methyl-terminated amorphous SiO2 with residual OH (2.8 Si-CH3 and 1.4 OH per nm²), a model of SiOCH, reaction O-H* + TaCl5 → O-TaCl4* + HCl at a full inhibitor layer of (dimethylamino)trimethylsilane (bound by SiMe3(NMe2) + H* → SiC3H9* + C2H7N; 0.7 per nm²), slab cell with a surface area of 1.45 nm² by ωB97M-V//r²SCAN+rVV10 (remark: not checked against measurements; one patch of a glass that a learned potential made; the slab may have a lower form) -> ETS − E(separated reactants) 1.45 eV, activation barrier relative to the adsorbed state 2.05 eV, ΔETS, inhibited minus uninhibited surface, each at its best site 1.76 eV, reaction energy from the separated reactants to the adsorbed products -0.30 eV, reaction energy from the separated reactants to the separated products -0.04 eV